Computed values

Compound & Space group & Functional & Remark & Mean electron effective mass [m_e] \\
\hline
AsCd₂GeP₃Si & P1 & GLLB-SC & doubtful & 0.23 \\